Crystal & Symmetry & Case & Theory & Remark & Result \\
\hline
tetragonal PbSiGe2 & P-4m2, tetragonal & uniaxial strain ∥ [100]: +2.4%, transverse dimensions constant & DFT (PBEsol) & - & strain energy 4.156 meV/atom; axial stress under uniaxial loading (tensile positive) 2.107 GPa \\
B20 CoSi & P213 & +0.8% biaxial strain in the (111) plane & PET-OMat-S+D3(BJ) (machine-learned potential) & - & strain energy 1.925 meV/atom; average in-plane stress (σxx + σyy)/2 (tensile > 0) 3.590 GPa \\
ordered PbS0.5Se0.5 & - & two-dimensional crystal, biaxially strained in plane by +0.5% & PET-MAD-S 1.6 (machine-learned potential) & - & strain energy 0.383 meV/atom; average in-plane stress (tensile positive) 0.259 N/m \\
quartz (SiO2) & P3_221, trigonal & +2% axial strain in the [0001] direction & non-SCC DFTB (tight binding) & - & strain energy 1.026 meV/atom; axial stress under uniaxial loading (tensile positive) 1.339 GPa \\
orthorhombic ordered Sn0.25Si0.75O2 & Cmmm, orthorhombic & +2.25% shear deformation between [010] and [001] & SevenNet-0 (machine-learned potential) & - & strain energy 1.511 meV/atom; shear stress σs 2.364 GPa \\
trigonal titanium niobium vanadium nitride Ti2Nb3VN6 & P3m1, trigonal & under biaxial strain of +2% in the (0001) plane & PET-OMat-S (machine-learned potential) & - & strain energy 5.289 meV/atom; average in-plane stress (σxx + σyy)/2 (tensile > 0) 4.085 GPa \\
orthorhombic ScGeSbTe4 & Cmme, orthorhombic & under biaxial strain of +0.8% in the (001) plane & MACE-MPA-0 (machine-learned potential) & - & strain energy 0.854 meV/atom; average in-plane stress (σxx + σyy)/2 (tensile > 0) 0.551 GPa \\
Fe6CoPt & P4/mmm & +1% biaxial strain in the (001) plane & PET-OMat-S (machine-learned potential) & - & strain energy 1.358 meV/atom; average in-plane stress (σxx + σyy)/2 (tensile > 0) 1.730 GPa \\
monoclinic mercury zinc telluride Hg2ZnTe3 & C2, monoclinic & under biaxial strain of -1% in the (100) plane & r2SCAN meta-GGA & - & strain energy 0.564 meV/atom; average in-plane stress (σxx + σyy)/2 (tensile > 0) -0.290 GPa \\
monoclinic barium strontium titanium oxide Ba2SrTi3O9 & Pm, monoclinic & ε_biax = +2.4% in the (001) plane, all other strains zero & DFT (PBEsol) & - & strain energy 12.85 meV/atom; average in-plane stress (σxx + σyy)/2 (tensile > 0) 6.741 GPa \\
rhombohedral MoSeTe & R3m, rhombohedral & ε_biax = +2% in the (0001) plane, all other strains zero & DFT-LDA & - & strain energy 10.34 meV/atom; average in-plane stress (σxx + σyy)/2 (tensile > 0) 3.807 GPa \\
trigonal GaBNSb & P3m1, trigonal & +5.4% shear deformation between [11-20] and [1-100] & DFT (PBEsol) & doubtful & strain energy 9.720 meV/atom \\
HfZr3O8 & Pmm2 & +2.25% shear strain between [100] and [010] & DFT (PBE) & - & strain energy 2.852 meV/atom; shear stress σs 3.537 GPa \\
2H delafossite AlCuO2 & - & under biaxial strain of -3.6% in the (0001) plane & rigid-ion Morse (force field) & - & strain energy 33.98 meV/atom; average in-plane stress (σxx + σyy)/2 (tensile > 0) -16.61 GPa \\
hexagonal HfSiC2 & P6_3mc, hexagonal & under biaxial strain of +0.5% in the (10-10) plane & PBE+SOC & - & strain energy 0.651 meV/atom; average in-plane stress (σxx + σyy)/2 (tensile > 0) 1.549 GPa \\
WTeMoO9 & P3m1 & +3% shear strain between [0001] and [1-100] & CHGNet 0.3.0 (machine-learned potential) & - & strain energy 6.985 meV/atom; shear stress σs 5.176 GPa \\
BiTe & P-3m1 & +4.5% shear strain between [0001] and [1-100] & GFN1-xTB (tight binding) & - & strain energy 11.56 meV/atom; shear stress σs 2.268 GPa \\
rhombohedral lithium niobium bismuth oxide Li2NbBiO6 & R3, rhombohedral & under biaxial strain of -1% in the (0001) plane & SevenNet-0 (machine-learned potential) & - & strain energy 1.604 meV/atom; average in-plane stress (σxx + σyy)/2 (tensile > 0) -2.080 GPa \\
pyrochlore Nb2Pb2O7 & - & under biaxial strain of -1.6% in the (001) plane & DFT (PBE) & - & strain energy 6.200 meV/atom; average in-plane stress (σxx + σyy)/2 (tensile > 0) -4.159 GPa \\
orthorhombic ordered SrHf0.5Ti0.5O3 & Amm2, orthorhombic & under biaxial strain of -1% in the (001) plane & DFT (PBEsol) & - & strain energy 2.866 meV/atom; average in-plane stress (σxx + σyy)/2 (tensile > 0) -3.359 GPa \\
rhombohedral strontium nitride Sr2N & R-3m, rhombohedral & +0.5% axial strain in the [0001] direction & PET-OMAD-S (machine-learned potential) & - & strain energy 0.035 meV/atom; axial stress under uniaxial loading (tensile positive) 0.088 GPa \\
monoclinic ordered ZnSe0.75Te0.25 & Cm, monoclinic & +1% axial strain in the [010] direction & DFT (PBE) & - & strain energy 0.482 meV/atom; axial stress under uniaxial loading (tensile positive) 0.678 GPa \\
wurtzite Si0.5Ge0.5 & P6_3mc, hexagonal & ε_biax = +3% in the (0001) plane, all other strains zero & Tersoff (force field) & - & strain energy 24.40 meV/atom; average in-plane stress (σxx + σyy)/2 (tensile > 0) 5.738 GPa \\
trigonal Mg2SiO4 & P-3m1, trigonal & under biaxial strain of -3% in the (10-10) plane & PET-OMat-S+D3(BJ) (machine-learned potential) & - & strain energy 16.55 meV/atom; average in-plane stress (σxx + σyy)/2 (tensile > 0) -8.621 GPa \\
rhombohedral lanthanum titanium oxide La4Ti3O12 & R-3, rhombohedral & under biaxial strain of -1.5% in the (0001) plane & DFT (PBEsol) & - & strain energy 6.130 meV/atom; average in-plane stress (σxx + σyy)/2 (tensile > 0) -5.314 GPa \\
tetragonal ordered PbS0.2Te0.8 & I4/mmm, tetragonal & ε_biax = +1.5% in the (001) plane, all other strains zero & DFT (PBE) & - & strain energy 4.900 meV/atom; average in-plane stress (σxx + σyy)/2 (tensile > 0) 1.499 GPa \\
zincblende ZnS & F-43m, cubic & under biaxial strain of -1% in the (001) plane & PET-OMAD-S (machine-learned potential) & - & strain energy 1.107 meV/atom; average in-plane stress (σxx + σyy)/2 (tensile > 0) -0.923 GPa \\
MnP-type NiGe & - & +3.38% shear deformation between [001] and [010] & SevenNet-l3i5 (machine-learned potential) & - & strain energy 2.186 meV/atom; shear stress σs 1.519 GPa \\
tetragonal Mn-Zn compound MnZn3 & P4/mmm, tetragonal & under biaxial strain of -0.8% in the (001) plane & SevenNet-0 (machine-learned potential) & doubtful & strain energy 0.367 meV/atom; average in-plane stress (σxx + σyy)/2 (tensile > 0) -0.541 GPa \\
cubic lanthanum palladium selenide LaPd3Se4 & Pm-3n, cubic & under biaxial strain of +0.75% in the (110) plane & PET-MAD-S 1.6 (machine-learned potential) & - & strain energy 0.996 meV/atom; average in-plane stress (σxx + σyy)/2 (tensile > 0) 0.924 GPa \\
half-Heusler SnNiHf & F-43m, cubic & -4.5% axial strain in the [111] direction & optB88-vdW & - & strain energy 22.18 meV/atom; axial stress under uniaxial loading (tensile positive) -8.358 GPa \\
karrooite (Ti2MgO5) & Cmcm, orthorhombic & under biaxial strain of +2% in the (001) plane & PET-MAD-S 1.6 (machine-learned potential) & - & strain energy 9.629 meV/atom; average in-plane stress (σxx + σyy)/2 (tensile > 0) 6.628 GPa \\